Simulation summary

We ran r²SCAN+rVV10 on the etch step CHF3(g) → CF2 (near the surface, with no covalent bond to it) + F (on 1 Al) + H (on 1 N) (CHF3 breaking its C-F bond) on bare AlN(10-10) (0.93 nm² cell) (remark: other bonds change too; charges from the smooth valence density) and found that its net Bader charge on the atoms originating from the gas at the transition state is -0.19 e.